DFT results

step in which adsorbed CH3C(O)CHC(CH2)O and adsorbed O react to give adsorbed CH2C(O)CHC(CH2)O and adsorbed OH on Rh(111) / harmonic transition-state theory on optB88-vdW//rev-vdW-DF2 (remark: the same calculation in rev-vdW-DF2 missed its lab check on barriers; the barrier may be too low, as DFT didn't follow the whole path) / log₁₀(k_1/s⁻¹), forward step, per site with θ = 1 for each adsorbed reactant, T = 200 °C 3.4 / log₁₀(k_1/s⁻¹), forward step, per site with θ = 1 for each adsorbed reactant, T = 300 °C 4.9 / log₁₀(k_1/s⁻¹), forward step, per site with θ = 1 for each adsorbed reactant, T = 400 °C 5.9 / log₁₀(k_−1/s⁻¹), reverse step, per site with θ = 1 for each reacting adsorbate, T = 300 °C 5.2
dissociation step MoO(N(CH3)2)(ad) → MoO(ad) + N(CH3)2(ad) on the Mo(111) slab / harmonic transition-state theory on optB88-vdW//rev-vdW-DF2 (remark: the same calculation in rev-vdW-DF2 missed its lab check on barriers) / log10(k_1/s⁻¹), forward step, T = 200 °C 6.9 / log10(k_1/s⁻¹), forward step, T = 300 °C 8.0 / log10(k_1/s⁻¹), forward step, T = 400 °C 8.8 / log₁₀(k_−1/s⁻¹), reverse step, per site with θ = 1 for each reacting adsorbate, T = 300 °C 10.3
the reaction Ru(CH2CHCH2)(CH2CHCH)* → Ru(CH2CHCH2)* + CH2CHCH* on Ru(0001) / harmonic transition-state theory on r²SCAN+rVV10//rev-vdW-DF2 (remark: the same calculation in rev-vdW-DF2 missed its lab check on barriers) / log10(k_1/s⁻¹), forward step, T = 200 °C 7.3 / log10(k_1/s⁻¹), forward step, T = 300 °C 8.5 / log10(k_1/s⁻¹), forward step, T = 400 °C 9.3 / log₁₀(k_−1/s⁻¹), reverse step, per site with θ = 1 for each reacting adsorbate, T = 300 °C 8.7
dissociation of adsorbed CH2CH into adsorbed CH2C and H on Ir(211) / harmonic transition-state theory on RPBE//rev-vdW-DF2 / log10(k_1/s⁻¹), forward step, T = 200 °C 6.5 / log10(k_1/s⁻¹), forward step, T = 300 °C 7.6 / log10(k_1/s⁻¹), forward step, T = 400 °C 8.4 / log₁₀(k_−1/s⁻¹), reverse step, per site with θ = 1 for each reacting adsorbate, T = 300 °C 6.1